Calculated properties

Compound, Space group, System, Theory, Remark, Result
lithium niobate-type TiFeO₃, -, -, WC, doubtful, mean density of states in a window of roughly ±0.2 eV centred on EF 0.408 states/eV per atom; spin polarization around the Fermi energy -99.86 %
NaTiO₃, P4mm, -, PW91, -, mean density of states in a window of roughly ±0.2 eV centred on EF 0.616 states/eV per atom; elastic modulus C11 141.5 GPa; elastic modulus C12 47.60 GPa; elastic modulus C13 38.84 GPa; elastic modulus C33 59.26 GPa; elastic modulus C44 3.78 GPa
Mo2Ta2Se3Te5, -, sheet, DFT-LDA, -, mean density of states in a window of roughly ±0.2 eV centred on EF 0.426 states/eV per atom
NaSn₂As₂, R-3m, +2.4% uniaxial strain along [1-100], DFT-LDA, -, "mean density of states in a window of roughly ±0.2 eV centred on EF 0.289 states/eV per atom; energy difference ΔE with respect to the unstrained lattice 2.613 meV per atom; uniaxial stress (+ tensile, − compressive) 1.280 GPa"
Heusler VFe₂Si, -, on the lattice of MnFe2Si, DFT-LDA, -, mean density of states in a window of roughly ±0.2 eV centred on EF 0.893 states/eV per atom; avg. Fermi velocity vF 1.744 10⁵ m/s; spin polarization around the Fermi energy 75.94 %; highest spin magnetic moment among all atomic sites 0.423 μ_B
Sr2TiNbO6, I4/m, +3% biaxial strain in the (001) plane, GGA-PBEsol, -, mean density of states in a window of roughly ±0.2 eV centred on EF 0.230 states/eV per atom
Co₂Ni₂GeSi₃, Pm, -1% biaxial strain in the (001) plane, vdW-DF, -, mean density of states in a window of roughly ±0.2 eV centred on EF 0.414 states/eV per atom; energy difference ΔE with respect to the unstrained lattice 2.126 meV per atom; ⟨σ∥⟩ (tension positive) -2.758 GPa
V₂Ta₃C₅, C2/m, -, GGA-PBE, -, mean density of states in a window of roughly ±0.2 eV centred on EF 0.492 states/eV per atom
Pb₂TiRuO₆, Pmm2, -0.8% biaxial strain in the (001) plane, r2SCAN meta-GGA, "doubtful: the k-mesh, or the interpolation on it, may be too coarse", mean density of states in a window of roughly ±0.2 eV centred on EF 0.144 states/eV per atom; spin polarization around the Fermi energy -80.84 %
LaYTi₂O₆, P4/mmm, -, DFT-LDA, -, mean density of states in a window of roughly ±0.2 eV centred on EF 0.369 states/eV per atom
eta carbide (Fe₂C), -, +1.5% biaxial strain in the (100) plane, DFT-LDA, -, mean density of states in a window of roughly ±0.2 eV centred on EF 0.783 states/eV per atom; spin polarization around the Fermi energy -55.52 %; highest spin magnetic moment among all atomic sites 1.757 μ_B
InNbP₂I₂, P2/m, at 1.5 GPa, optB88-vdW, -, mean density of states in a window of roughly ±0.2 eV centred on EF 0.516 states/eV per atom
SnSi₃C₂Ge₂, Cmm2, at 5 GPa, PW91, -, mean density of states in a window of roughly ±0.2 eV centred on EF 0.195 states/eV per atom
Ba₂ZrNbO₆, P4/mmm, -, r²SCAN+SOC, -, mean density of states in a window of roughly ±0.2 eV centred on EF 0.238 states/eV per atom
PtCu₄, Immm, -, WC, -, mean density of states in a window of roughly ±0.2 eV centred on EF 0.351 states/eV per atom
C11b moly disilicide, -, "+1.6% uniaxial strain along [110], other dimensions held", rSCAN, -, mean density of states in a window of roughly ±0.2 eV centred on EF 0.071 states/eV per atom
V2CO, P4/mmm, -, RPBE, not the ground state; doubtful, mean density of states in a window of roughly ±0.2 eV centred on EF 0.814 states/eV per atom; avg. Fermi velocity vF 2.933 10⁵ m/s; spin polarization around the Fermi energy 19.51 %; highest spin magnetic moment among all atomic sites 1.337 μ_B
TaCo₂Al, P4/mmm, -, GGA-PBEsol, -, mean density of states in a window of roughly ±0.2 eV centred on EF 0.750 states/eV per atom; avg. Fermi velocity vF 3.606 10⁵ m/s
CoPdSi2, P21, +1.2% uniaxial strain along [100], PW91, -, mean density of states in a window of roughly ±0.2 eV centred on EF 0.422 states/eV per atom
LiWRu₂, Fm-3m, -, PBE+SOC, -, mean density of states in a window of roughly ±0.2 eV centred on EF 0.735 states/eV per atom; avg. Fermi velocity vF 3.797 10⁵ m/s
PbGeS₄, Cmmm, -, r2SCAN meta-GGA, -, mean density of states in a window of roughly ±0.2 eV centred on EF 0.358 states/eV per atom
AlBNAs, Pmm2, on the lattice of AlBNP, PBE+D3(BJ), -, mean density of states in a window of roughly ±0.2 eV centred on EF 0.166 states/eV per atom; avg. Fermi velocity vF 8.695 10⁵ m/s
AuCuSn2, P-3m1, -, r²SCAN+SOC, -, mean density of states in a window of roughly ±0.2 eV centred on EF 0.303 states/eV per atom; avg. Fermi velocity vF 11.64 10⁵ m/s
PbGe₇, P3m1, -, LAK, -, mean density of states in a window of roughly ±0.2 eV centred on EF 0.084 states/eV per atom